According to r2SCAN-D4//ωB97X-D3(BJ), the gas-phase dissociation Htriaz → (CH3)2CHNNNH + iPr (parent molecule: 1,3-diisopropyltriazene) (remark: not checked against measurements) has a ΔE_diss(0 K) of 2.76 eV.
According to ωB97M-V//ωB97X-D3(BJ), the dissociation of AsClBr into AsBr and Cl in the gas phase (remark: not checked against measurements) has a ΔE_diss(0 K) of 3.14 eV.
At the PBE0-D3(BJ)//ωB97X-D3(BJ) level, the gas-phase dissociation InH2(hmds) → InH2 + hmds (hmds: bis(trimethylsilyl)amido) (remark: not checked against measurements) shows a ΔE_diss(0 K) of 3.36 eV.
At the PBE0-D3(BJ)//ωB97X-D3(BJ) level, the reaction CH₃CF₂(g) → CF₂(g) + CH₃(g) (parent molecule: 1,1-difluoroethyl radical) (remark: not checked against measurements) shows a ΔE_diss(0 K) of 2.81 eV.
At the ωB97M-V//ωB97X-D3(BJ) level, the gas-phase dissociation CF2=CFCH=CH2 → CF2CFCHCH + H (parent molecule: 1,1,2-trifluoro-1,3-butadiene) (remark: not checked against measurements) shows a ΔE_diss(0 K) of 4.83 eV.
At the r2SCAN-D4//ωB97X-D3(BJ) level, the reaction NbCl₅(PH₃)(g) → NbCl₅(g) + PH₃(g) (remark: not checked against measurements) shows a ΔE_diss(0 K) of 0.52 eV.
According to ωB97M-V//ωB97X-D3(BJ), the gas-phase dissociation SbH2Et → SbHEt + H (remark: not checked against measurements) has a ΔE_diss(0 K) of 2.80 eV.
At the r2SCAN-D4//ωB97X-D3(BJ) level, the dissociation of ScCl₂Br into ScCl₂ and Br in the gas phase (remark: not checked against measurements) shows a ΔE_diss(0 K) of 4.64 eV.
According to r2SCAN-D4//ωB97X-D3(BJ), the gas-phase dissociation mmp → Me2CO + CH2OMe (parent molecule: 1-methoxy-2-methyl-2-propoxyl radical) (remark: not checked against measurements) has a ΔE_diss(0 K) of 0.03 eV.
According to ωB97M-V//ωB97X-D3(BJ), the gas-phase dissociation SiMe2(OEt) → SiMe2 + OEt (remark: not checked against measurements; a structure keeps a stray imaginary mode) has a ΔE_diss(0 K) of 3.57 eV.
At the r2SCAN-D4//ωB97X-D3(BJ) level, the gas-phase dissociation InBr3(py) → InBr3 + pyridine (py: pyridine) (remark: not checked against measurements) shows a ΔE_diss(0 K) of 1.33 eV.
At the B2GP-PLYP-D3(BJ)//ωB97X-D3(BJ) level, the dissociation of AlH₂ into AlH and H in the gas phase (remark: not checked against measurements) shows a ΔE_diss(0 K) of 2.04 eV.
At the r2SCAN-D4//ωB97X-D3(BJ) level, the dissociation of LuOCl into LuO and Cl in the gas phase (remark: not checked against measurements) shows a ΔE_diss(0 K) of 4.50 eV.
At the PBE0-D3(BJ)//ωB97X-D3(BJ) level, the gas-phase dissociation ZrCl2 → ZrCl + Cl (remark: not checked against measurements; a ground state's spin is unsure) shows a ΔE_diss(0 K) of 5.26 eV.
At the r2SCAN-D4//ωB97X-D3(BJ) level, the dissociation of ZnCl₂(OH₂) into ZnCl(OH₂) and Cl in the gas phase (remark: not checked against measurements) shows a ΔE_diss(0 K) of 4.53 eV.
According to B2GP-PLYP-D3(BJ)//ωB97X-D3(BJ), the gas-phase dissociation Ge(vinyl) → Ge + C2H3 (remark: not checked against measurements; an atom's spin-orbit lowering may be too small) has a ΔE_diss(0 K) of 3.06 eV.
According to r2SCAN-D4//ωB97X-D3(BJ), the gas-phase dissociation Ta(OEt) → Ta + OEt (remark: not checked against measurements; includes a large, rough spin-orbit shift; an atom's spin-orbit lowering may be too small; a structure keeps a stray imaginary mode) has a ΔE_diss(0 K) of 4.28 eV.
At the CCSD(T)//ωB97X-D3(BJ) level, the gas-phase dissociation SiEt(OMe)2 → SiEt(OMe) + OCH3 (remark: not checked against measurements) shows a ΔE_diss(0 K) of 3.37 eV.
At the PBE0-D3(BJ)//ωB97X-D3(BJ) level, the gas-phase dissociation Et2O → CH3CH2OCH2 + CH3 (parent molecule: diethyl ether) (remark: not checked against measurements) shows a ΔE_diss(0 K) of 3.57 eV.
At the PBE0-D3(BJ)//ωB97X-D3(BJ) level, the dissociation of GeH₂FCl into GeHFCl and H in the gas phase (remark: not checked against measurements) shows a ΔE_diss(0 K) of 3.33 eV.
At the PBE0-D3(BJ)//ωB97X-D3(BJ) level, the gas-phase dissociation ZnCl(OtBu) → Zn(OtBu) + Cl (remark: not checked against measurements) shows a ΔE_diss(0 K) of 4.44 eV.
At the B2GP-PLYP-D3(BJ)//ωB97X-D3(BJ) level, the gas-phase dissociation Zr(OMe)4(OH2) → Zr(OMe)3(OH2) + OCH3 (remark: not checked against measurements) shows a ΔE_diss(0 K) of 4.94 eV.
At the CCSD(T)//ωB97X-D3(BJ) level, the dissociation of GaCl(AsH₃) into Ga(AsH₃) and Cl in the gas phase (remark: not checked against measurements) shows a ΔE_diss(0 K) of 4.69 eV.
At the CCSD(T)//ωB97X-D3(BJ) level, the dissociation of BiBr₂ into BiBr and Br in the gas phase (remark: not checked against measurements) shows a ΔE_diss(0 K) of 2.15 eV.